Sc4Pb5Ge3 (space group Cm) | PET-MAD-S 1.6 (machine-learned potential) | transverse speed of sound in a polycrystal 1.773 km/s | elastic Debye temperature 206.9 K
Mn3Al10 (space group P63/mmc), Zn substituting for Mn, 1 in 6 | DFT-PBEsol | density of states within about 0.4 eV of the Fermi level 0.489 states/eV per atom | spin polarisation near the Fermi level -2.48 % | largest spin moment on one atom 0.984 μB
Co4ZnSi3 (space group R3), point defect Zn_Co (q = 0) (next to 6 Co, 5 Si and 2 Zn), 32-atom host supercell, chemical potentials taken from the elemental phases | DFT-PBEsol | defect formation energy 1.04 eV
Ag3Br2Cl2 (space group P-1) | HSE12s | density of states within about 0.4 eV of the Fermi level 0.265 states/eV per atom
AgCu3Al3 (space group R3m), (11-20) surface, 6.9 Å film | DFT (LDA) | density of states within about 0.2 eV of the Fermi level 0.377 states/eV per atom
TaCoAl2 (space group P4/mmm), point defect Al_Co (q = 0), 32-atom supercell | DFT-r2SCAN | mean outward shift of the defect site's first shell of neighbours 0.103 Å | largest shift of a host atom 0.103 Å
Sn4GeTe5 (space group C2/m) | optB88-vdW | theoretical widest gap near the Fermi level 0.255 eV | theoretical gap between filled and empty levels 0.255 eV
Co4SiGe3 (space group Cm) | DFT-PBEsol | theoretical band gap 0.00 eV
CuGaSi2O6 (space group R3), neutral Ga-on-Cu antisite, 40-atom cell | DFT-PBEsol | theoretical widest gap near the Fermi level 0.842 eV | theoretical gap between filled and empty levels 0.498 eV
TiTa4NbC6 (space group Pmm2), Sn substituting for Nb, 1 in 4 | DFT-HSE06 | substitution energy 5.91 eV
Mg3ZnAl (space group C2/m) | HISS | density of states within about 0.2 eV of the Fermi level 0.269 states/eV per atom
3R-WSe2 (space group R3m) | GFN1-xTB (tight binding) (remark: doubtful: it relaxed to a cell whose proportions differ from the given one's by over 8%) | elastic constant C44 18.20 GPa | Poisson's ratio (Hill average) 0.206